DFT results

r2SCAN predicts that rock-salt indium monoarsenide (Fm-3m, No. 225) has a rms displacement along one axis at 298 K (In) of 0.117 Å and a rms displacement along one axis at 298 K (As) of 0.131 Å.

r2SCAN gives tetragonal Ba2YCu3O6 a rms displacement along one axis at 298 K (Ba) of 0.087 Å, a rms displacement along one axis at 298 K (Y) of 0.072 Å, a rms displacement along one axis at 298 K (Cu) of 0.086 Å and a rms displacement along one axis at 298 K (O) of 0.095 Å.

r2SCAN gives holmium tin oxide pyrochlore a rms displacement along one axis at 298 K (Ho) of 0.073 Å, a rms displacement along one axis at 298 K (Sn) of 0.052 Å and a rms displacement along one axis at 298 K (O) of 0.075 Å.

r2SCAN predicts that Y(SeO4)F (C2/m, No. 12) has a rms displacement along one axis at 298 K (Y) of 0.085 Å, a rms displacement along one axis at 298 K (Se) of 0.083 Å, a rms displacement along one axis at 298 K (O) of 0.124 Å and a rms displacement along one axis at 298 K (F) of 0.137 Å.